Computed values

| Formula | Method | d_min(C–Al), adsorbate C to surface Al [Å] | Longest C-C bond length in the adsorbate [Å] |
|---|---|---|---|
| CH3C(CH2)C(CH2)CH2 on Al-terminated RuAl(100) | rev-vdW-DF2 | 2.03 | 1.54 |